- V₃C (Pmmn), (100) face, 10.4 Å film: TM electron work function 4.74 eV